Calculated properties

[DFT (r2SCAN)] LaNi2PtB (Imma): crystal elongation from the Wulff construction = 1.13, Wulff shape flatness = 1.174, percentage area of the main crystallographic form in the equilibrium habit = 37 %, mean surface energy of the equilibrium morphology = 1.57 J/m², 5 nm particle formation energy = -0.476 eV per atom, equilibrium morphology sphericity = 0.94